formula  space group  method  remark  magnetic moment per atom [Bohr magnetons per atom]
calcium neodymium oxide (Ca$_{4}$NdO$_{5}$)  I4/m, no. 87  r2SCAN  4f moments left out  0.0
ordered Ta$_{0.5}$Nb$_{0.5}$Ni$_{4}$  P4/m, no. 83  r2SCAN  -  0.0
magnesium cobalt oxide (Mg$_{6}$CoO$_{8}$)  Fm-3m, no. 225  r2SCAN+U  -  0.0
NH$_{4}$Na$_{2}$Tl$_{3}$Be$_{2}$InAlF$_{14}$  P1, no. 1  r2SCAN+rVV10  -  0.0